Cs3AgAl4O8 (No. 63) by r2SCAN => formation energy -2.62 eV per atom